{"compound": "interstitial C at the 52.2° Σ75 asymmetric GB in bcc Mo with (3 4̄ 0)/(2 1̄1 10) planes", "system": "site ranked 133 of 140 from the most stable by a learned potential, 0.67 solute atoms per nm²", "method": "DFT-r2SCAN", "shortest C-Mo distance [Å]": 1.94, "Bader charge of the C solute [e]": -1.54, "Voronoi volume of the C solute [Å³]": 9.3}
{"compound": "reduced-density amorphous InGaZnO₄ (ρ = 4.75 g cm⁻³)", "system": "O atom (neighbours Zn at 1.99 Å (which has 3 O), Zn at 2.05 Å (3 O), In at 2.16 Å (5 O), In at 2.17 Å (5 O); 2.8 Å from the defect) at an O vacancy (charge 0; the missing O was bonded to 1 In and 3 Zn; nearest metals Zn at 1.6 Å, In at 1.6 Å, Zn at 2.3 Å, Zn at 3.0 Å and Zn at 3.1 Å)", "method": "LAK with a full core hole on r²SCAN geometries", "remark": "such values missed their lab check; a learned potential made the glass; includes a lasting rearrangement of the glass", "shift of the onset of the O K-edge absorption (relative to the same atom without the defect) [eV]": 0.22, "shift of the centroid of the O K-edge absorption (relative to the same atom without the defect) [eV]": 0.15}
{"compound": "yttrium ruthenium germanide Y₂Ru₃Ge₅", "space_group": "Ibam", "system": "r2SCAN structure, axes c < a < b", "method": "HSE06 + Boltzmann transport with a constant mean free path", "remark": "not checked against measurements; this method found a gap on its coarse mesh, which may be false", "transverse orbital magnetoresistance Δρ/ρ (averaged over three axes, with field times mean free path at 100 T nm) [%]": 8.2, "transverse orbital magnetoresistance Δρ/ρ (averaged over three axes, with field times mean free path at 1000 T nm) [%]": 160, "longitudinal orbital magnetoresistance Δρ/ρ (averaged over three axes, with field times mean free path at 100 T nm) [%]": 4.0, "longitudinal orbital magnetoresistance Δρ/ρ (averaged over three axes, with field times mean free path at 1000 T nm) [%]": 36}
{"compound": "dissociation of gas-phase GaH₂(AsH₃)⁺ into GaH(AsH₃)⁺ and H", "method": "ωB97M-V//ωB97X-D3(BJ)", "remark": "not checked against measurements", "dissociation energy at 0 K [eV]": 3.29}
{"compound": "a-In-Zn-O (cation ratio In:Zn = 1:2)", "system": "O atom (neighbours Zn at 1.94 Å (which has 4 O), Zn at 1.97 Å (3 O), Zn at 2.07 Å (4 O), Zn at 2.17 Å (5 O); 2.73 Å from the defect) at an O vacancy (charge +2; the missing O was bonded to 1 In and 3 Zn; nearest metals Zn at 2.0 Å, Zn at 2.2 Å, In at 2.4 Å, Zn at 2.7 Å and Zn at 3.3 Å)", "method": "HSE06 on r²SCAN geometries", "remark": "such values missed their lab check; a learned potential made the glass; includes a lasting rearrangement of the glass; the sign means little, as η is near 1", "quadrupole coupling C_Q of ¹⁷O [MHz]": -2.54, "field-gradient asymmetry η": 0.91}
{"compound": "the aqueous cleavage of the Si-C bond of Si(CH2SiH3)2(OH)-CH2SiH3 (a cluster model of SiC or SiCO) by acid hydrolysis with H3O⁺", "system": "3 further explicit waters, etchant at 1 mol/L, dissociative path", "method": "ωB97M-V/SMD//B3LYP-D4", "remark": "this method missed its lab check; the change with temperature is unreliable; probably too high, as the hydronium must stay beside the bond", "Gibbs energy barrier at 80 °C (largest rise from the reactants or any minimum reached first) [kJ/mol]": 167.4, "log10 of the Eyring rate per bond in s⁻¹ (80 °C, 1 mol/L of etchant)": -11.9, "Gibbs energy barrier at 160 °C (largest rise from the reactants or any minimum reached first) [kJ/mol]": 183.2, "log10 of the Eyring rate per bond in s⁻¹ (160 °C, 1 mol/L of etchant)": -9.1}
{"compound": "Mn segregant at the Ti-terminated Rh(111)/TiN(111) coincidence interface", "system": "one solute atom per 1.00 nm², matched at 16:13 surface cells, rotated by 13.9°, TiN strained by -0.4% and -0.4%", "method": "DFT-r2SCAN", "remark": "not checked against measurements; an idealized interface, with no sites tried inside the TiN", "segregation energy from a substitutional site in bulk Rh (negative if bound) (most stable site) [eV]": -0.04}
{"compound": "hydrogenated a-SiC containing 42 atom % H (Si₄₀C₄₄H₆₀ supercell)", "system": "reaction Si-C + NH3 → Si-NH2 + H-C of one molecule with one Si-C bond, at one 1.91 Å bond picked for a low transition state and for a low product, with the attacked Si bonded to 1 H and 3 C, and the leaving C to 1 H and 3 Si at angles of 101°, 103° and 131° to the bond, in the product", "method": "r²SCAN+rVV10", "remark": "the glass is a bond-switching model", "distance from the attacked Si to the leaving C [Å]": 3.55, "distance from the attacked Si to the molecule's N [Å]": 1.72, "distance from the molecule's N to the transferred H [Å]": 2.63, "distance from the leaving C to the transferred H [Å]": 1.09}
{"compound": "bare W(110)", "system": "tetrakis(dimethylamido)hafnium adsorbed on a full inhibitor layer of 1,3-dimethylimidazol-2-ylidene (bound by IMe → C5H7N2* + ½ H2; 3.4 per nm²), less one molecule per cell,, 1.48 nm² cell", "method": "r²SCAN+rVV10", "shortest distance from the molecule's H to the surface's W [Å]": 2.75, "height of the precursor's Hf above the undisturbed layer's top heavy atom [Å]": 1.9, "net Bader charge of the adsorbed molecule [e]": -0.06}
{"compound": "gas-phase reaction SiClF3 → SiF3 + Cl", "method": "ωB97M-V//PBE0-D3(BJ) in PySCF", "reaction enthalpy at 298 K [kJ/mol]": 498.0}
{"compound": "SiO₂ (amorphous, dried, strained exposed Si, 1.4 free OH/nm²)", "system": "reaction GeH4 → GeH3* + H* (with the H going to the surface's O, opening one of the surface's Si-O bonds), 1.45 nm² cell, gas at 10 Pa", "method": "transition-state theory on r²SCAN+rVV10", "remark": "this method missed its lab check on sticking probabilities; one patch of a glass that a learned potential made; the slab has a lower form", "log10 of the net rate per site in s⁻¹, ignoring competing reactions (150 °C)": -9.8, "log10 of the net rate per site in s⁻¹, ignoring competing reactions (250 °C)": -7.5, "log10 of the net rate per site in s⁻¹, ignoring competing reactions (350 °C)": -5.9, "log10 of the net rate per site in s⁻¹, ignoring competing reactions (450 °C)": -4.9}
{"compound": "4L MoS₂ in the AbA/CaC/AbA/BcB stacking sequence", "system": "sites lettered from the bottom, anions in capitals", "method": "r²SCAN+rVV10", "remark": "not checked against measurements", "share of the conduction band minimum on layer 1 from the bottom [%]": 0.00, "share of the conduction band minimum on layer 2 from the bottom [%]": 100, "share of the conduction band minimum on layer 3 from the bottom [%]": 0.00, "share of the conduction band minimum on layer 4 from the bottom [%]": 0.00}